According to r2SCAN on r2SCAN+rVV10 geometries, a surface Ga atom (bonded to 4 O, and to O of the adsorbate; 1.9 Å below the adsorbate-free surface's top heavy atom) beside the adsorbed product of the step OH* + EtOH → OEt* + H2O on hydroxyl-covered β-Ga2O3(010) slab with 5.8 terminal and 5.8 bridging OH per nm² of surface (0.73 nm⁻² coverage) (remark: the product may have lower forms) has a Bader charge on Ga in the ground state of 1.95 e and a net Bader charge of the core-ionized gallium atom, core-hole charge included of 2.34 e.

According to r2SCAN on r2SCAN+rVV10 geometries, a Ga atom (bonded to 3 C, and to O of the surface) of intact adsorbed GaEt3 on non-crystalline Al2O3 carrying 7.2 fluorine atoms per nm² of surface (0.90 nm⁻² coverage) (remark: one small patch, and a learned potential made the glass; the surface is metastable, as it has a lower form; a bond of the surface opens) has a Bader charge on Ga in the ground state of 1.29 e, a net Bader charge of the core-ionized gallium atom, core-hole charge included of 1.54 e and a ΔN_Bader of the adsorbate (core-hole state minus ground state, overestimates charge transfer) of 0.15.

At the r2SCAN meta-GGA level, vacancy-assisted gallium migration in Ta2N in #162 (substituting for Ta, as a complex with a vacant Ta site) shows a Bader charge of Ga in the lowest-energy configuration of 0.01 e, a m_Ga, lowest-energy state of 0 μB, a ground-state relaxation volume of -1.8 Å^3, a nearest gallium-nitrogen separation in the lowest-energy state of 2.02 Å and a nearest gallium-tantalum separation in the lowest-energy state of 2.58 Å.

At the r2SCAN on r2SCAN+rVV10 geometries level, a surface Ga atom (bonded to 3 N, and to N of the adsorbate; level with the adsorbate-free surface's top heavy atom; one of 2 alike) beside the adsorbed product of the step N2H4 → NHNH2* + H* (N2H4 dissociates at a bond to H) on bare, unpassivated (10-10) GaN (1.01 nm⁻² coverage) (remark: the product may have lower forms) shows a Bader charge on Ga in the ground state of 1.60 e, a net Bader charge of the core-ionized gallium atom, core-hole charge included of 1.91 e and a max–min spread in initial-state Ga 2p3/2 chemical shifts among like atoms of 0.08 eV.

At the r2SCAN meta-GGA level, the Ga_Zr–Ga_Zr center in baddeleyite (ZrO2) (charge -2, atom: Ga with 6 O at 1.94 to 2.32 Å, part of the defect) shows a ground-state Bader charge of Ga of 1.99 e.

According to r2SCAN meta-GGA, vacancy-assisted gallium migration in NbSi2 in #180 (substituting for Si, as a complex with a vacant Si site) has a Bader atomic charge of gallium in the transition-state configuration of -0.17 e, a μ(Ga) at the transition state of 0 μB, a saddle-point relaxation volume of 2.7 Å^3, a shortest Ga-Si interatomic distance at the saddle point of 2.59 Å and a shortest Ga-Nb interatomic distance at the saddle point of 2.65 Å.

At the r2SCAN on r2SCAN+rVV10 geometries level, a Ga atom (bonded to 3 Cl, and to O of the surface) of intact adsorbed GaCl3 on Si(100)-(2×1), with one OH and one H on each dimer, and every OH on the same side of the row (coverage 0.85 per nm²) (remark: the surface is metastable, as it has a lower form) shows a Bader charge on Ga in the ground state of 1.67 e, a net Bader charge of the core-ionized gallium atom, core-hole charge included of 1.97 e and a ΔN_Bader of the adsorbate (core-hole state minus ground state, overestimates charge transfer) of 0.20.

According to r2SCAN meta-GGA, an added Ga atom in a-Ru46W28N26 (optimized from starting points in the largest free-volume pockets, avg. over sites) (remark: a learned potential made the glass) has a Bader charge of Ga at its equilibrium site of 0.57 e, a Bader volume of Ga at its equilibrium site of 12.2 Å^3, a magnetic moment of Ga at its equilibrium site of 0 μB and a nearest-neighbour distance from Ga at its equilibrium position of 2.17 Å.

At the r2SCAN on r2SCAN+rVV10 geometries level, a surface Ga atom (bonded to 4 O, and to F of the adsorbate; 1.1 Å below the adsorbate-free surface's top heavy atom) beside the adsorbed product of the step O-H* + O-MoF5* → (O)2MoF4* + HF (earlier: MoF6 binds at O-H and loses F as HF) on OH-terminated amorphous InGaZnO4 (6.9 OH nm⁻²) (0.86 nm⁻² coverage) (remark: one small patch, and a learned potential made the glass; the surface is metastable, as it has a lower form; the product may have lower forms) shows a Bader charge on Ga in the ground state of 1.96 e and a net Bader charge of the core-ionized gallium atom, core-hole charge included of 2.37 e.

At the r2SCAN meta-GGA level, migration of the gallium interstitial in HfN in #225 shows a Bader atomic charge of gallium in the transition-state configuration of -0.24 e, a μ(Ga) at the transition state of 0 μB, a saddle-point relaxation volume of 26.7 Å^3, a shortest Ga-N interatomic distance at the saddle point of 1.89 Å and a shortest Ga-Hf interatomic distance at the saddle point of 2.27 Å.

At the r2SCAN meta-GGA level, the N_P–V_Ga center in 3C-GaP (charge -3, atom: Ga with 1 N at 1.91 Å and 3 P at 2.42 Å, 1.9 Å from the defect) shows a ground-state Bader charge of Ga of 1.03 e and a change in Ga Bader charge relative to the perfect crystal of 0.23 e.

At the r2SCAN meta-GGA level, the Ga_Al–V_Al center in wurtzite AlN in #186 (charge -3, atom: Ga with 4 N at 1.85 to 2.00 Å, part of the defect) shows a ground-state Bader charge of Ga of 1.59 e.

At the r2SCAN meta-GGA level, the C_As–Te_As center in zinc-blende GaAs in #216 (charge 0, atom: Ga with 1 C at 2.02 Å, 2 As at 2.49 Å and 1 Te at 2.76 Å, 2.0 Å from the defect) shows a ground-state Bader charge of Ga of 0.81 e and a change in Ga Bader charge relative to the perfect crystal of 0.14 e.

At the r2SCAN meta-GGA level, the C_As–Te_As center in CuAu-I ordered InGaAs2 ((001) layers occupied alternately by In and Ga (in practice a mostly random solid solution), charge q = 0) shows a QTAIM charge of a single Ga atom 1.3 Å away from the defect centre of 0.82 e, a mean Bader charge on 2 In atoms at 3.0 Å from the defect centre of 0.82 e, a mean Bader charge on 2 As atoms at 3.3 Å from the defect centre of -0.70 e, a mean Bader charge on 2 In atoms at 3.6 Å from the defect centre of 0.69 e, a QTAIM charge of a single Ga atom 3.9 Å away from the defect centre of 0.83 e and a QTAIM charge of a single Ga atom 4.6 Å away from the defect centre of 0.66 e.